- PtSSe3Ti [No. 6]: r²SCAN+D3(BJ) (remark: without LO-TO splitting) highest zone-center phonon frequency 420 cm-1
- AlLa3O [No. 221]: HSE06 density of states within about 0.2 eV of the Fermi level 0.453 states/eV per atom
- Au2Ca2PSb [No. 156], under 1 GPa: r²SCAN change in volume -1.788 %
- Ti2Ge [P4/nmm]: MACE-MPA-0 (machine-learned potential) formation energy -0.6 eV/atom
- CMgZr2 [No. 166], in the MgTi2C lattice: HSEsol calculated band gap 0.0 eV
- HgBeZn2S2Se2 [P2], +1.5% shear strain between [001] and [010]: PBEsol lowest optical phonon at the zone centre (negative if imaginary) 46.89 cm⁻¹
- Ba10CaLa [No. 139]: r²SCAN (remark: without LO-TO splitting) highest zone-center phonon frequency 107 cm-1
- potassium selenate [No. 139]: HSE06 formation energy -0.9 eV/atom; vs measured: K2SeO4 (Pnma): formation enthalpy -1110 kJ/mol (298 K)